Simulation summary

Calculations on Ra4PtSe3 [No. 123] with r2SCAN, of the electrons alone, at long wavelengths yield a birefringence magnitude of 0.093 and a refractive index (RI) of 2.414.

Calculations on Ba2ZrSe4 [No. 139] with r2SCAN, of the electrons alone, at long wavelengths yield a birefringence magnitude of 0.222 and a refractive index (RI) of 2.766.

With r2SCAN, of the electrons alone, at long wavelengths, we obtain for RaSrMg2S4 [No. 8] a birefringence magnitude of 0.016 and a refractive index (RI) of 2.086.

Experiment gives AlPO4 (P3121) a refractive index of 1.524 (berlinite, at 589 nm). With r2SCAN, of the electrons alone, at long wavelengths, we obtain for berlinite (aluminum orthophosphate) a birefringence magnitude of 0.009 and a refractive index (RI) of 1.537.

Calculations on CaCN2 (calcium carbodiimide) [No. 166] with r2SCAN, of the electrons alone yield a birefringence magnitude of 0.468 and a refractive index (RI) of 1.796.

With r2SCAN, of the electrons alone, at long wavelengths, we obtain for LuTiO3I [No. 12] a birefringence magnitude of 0.167 and a refractive index (RI) of 2.106.

Calculations on Li2Si6O13 [No. 2] with r2SCAN, of the electrons alone, at long wavelengths yield a birefringence magnitude of 0.019 and a refractive index (RI) of 1.490.

Calculations on Zn2(NH2)F3 [Pnma] with r2SCAN, of the electrons alone, at long wavelengths yield a birefringence magnitude of 0.100 and a refractive index (RI) of 1.548.

Calculations on TlSr2AsTe4 [No. 8] with r2SCAN, of the electrons alone, at long wavelengths yield a birefringence magnitude of 0.303 and a refractive index (RI) of 3.276.

With r2SCAN, of the electrons alone, at long wavelengths, we obtain for TlAgSe [No. 129] a birefringence magnitude of 0.405 and a refractive index (RI) of 3.568.

With r2SCAN, of the electrons alone, at long wavelengths, we obtain for K2WSe4 (potassium tetraselenotungstate) [No. 62] a birefringence magnitude of 0.156 and a refractive index (RI) of 2.241.

With HSE06, of the electrons alone, at long wavelengths, we obtain for Sr4CaO(O2)4 [I4/mmm] a birefringence magnitude of 0.068 and a refractive index (RI) of 1.747.

Calculations on LiAlGeO4 [No. 181] with r2SCAN, of the electrons alone, at long wavelengths yield a birefringence magnitude of 0.001 and a refractive index (RI) of 1.566.

With r2SCAN, of the electrons alone, at long wavelengths, we obtain for KTaF6 (potassium hexafluorotantalate(V)) [No. 132] a birefringence magnitude of 0.007 and a refractive index (RI) of 1.426.

With r2SCAN, of the electrons alone, at long wavelengths, we obtain for LaTe2O5Cl [No. 38] a birefringence magnitude of 0.080 and a refractive index (RI) of 2.132.

Calculations on RbAuP [No. 92] with r2SCAN, of the electrons alone, at long wavelengths yield a birefringence magnitude of 0.131 and a refractive index (RI) of 2.582.

With r2SCAN, of the electrons alone, at long wavelengths, we obtain for LiBePdBr5 [No. 12] a birefringence magnitude of 0.530 and a refractive index (RI) of 2.069.

Calculations on LiCa2LuSe4 [No. 65] with r2SCAN, of the electrons alone, at long wavelengths yield a birefringence magnitude of 0.093 and a refractive index (RI) of 2.341.

Calculations on Na3(BF4)F2 [No. 11] with r2SCAN, of the electrons alone, at long wavelengths yield a birefringence magnitude of 0.003 and a refractive index (RI) of 1.336.

Experimentally, KSc(SO4)2 (phase not stated) has a refractive index of 1.528 (single crystal, at 589 nm, in the basal plane, crystals regarded as uniaxial positive). Calculations on KSc(SO4)2 [No. 147] with r2SCAN, of the electrons alone, at long wavelengths yield a birefringence magnitude of 0.026 and a refractive index (RI) of 1.624.

Calculations on WTe2 (tungsten telluride) [No. 160] with HSE06+D3, of the electrons alone, at long wavelengths yield a birefringence magnitude of 0.932 and a refractive index (RI) of 3.900.

With r2SCAN, of the electrons alone, at long wavelengths, we obtain for Ag2ZnGeS4 [Pmn21] a birefringence magnitude of 0.116 and a refractive index (RI) of 2.523.

With r2SCAN, of the electrons alone, at long wavelengths, we obtain for NaTaN2 [R-3m] a birefringence magnitude of 1.107 and a refractive index (RI) of 2.788.

Calculations on Hg2TiTe4 [I-4] with r2SCAN, of the electrons alone, at long wavelengths yield a birefringence magnitude of 0.209 and a refractive index (RI) of 3.651.